First-principles data

When an O atom (neighbours Zn at 1.87 Å (which has 3 O), Ga at 1.94 Å (5 O), In at 2.16 Å (6 O), In at 2.56 Å (5 O); 2.57 Å from the defect) at an O vacancy (charge +1; the missing O was bonded to 2 In and 1 Zn; nearest metals Zn at 1.9 Å, In at 2.0 Å, In at 2.0 Å, Ga at 3.3 Å and Zn at 3.6 Å) in amorphous InGaZnO4 (cooled at 3 K/ps) is calculated with DFT (r2SCAN) (remark: a learned potential made the glass; this form is never the stable one in HSE06), the s-projected atomic spin population (PAW sphere) is 0.005 electrons and the on-site p spin magnetisation within the PAW radius is 0.045 electrons.
We ran hybrid DFT (HSE06) on the As_Si–Hᵢ center in α-quartz silicon dioxide (spin state with total moment 0 μB for defect charge +2 and 1 μB for defect charge +1) (remark: it has rearranged away from the named sites; one charge is never the lowest (negative U); the pair isn't bound at some charges; such energies were too low in their lab check) and found that its vertical transition energy for radiative electron capture, initial charge state +2 is 1.83 eV and its vertical optical ionization energy, hole to the valence band, initial charge state +2 is 6.00 eV.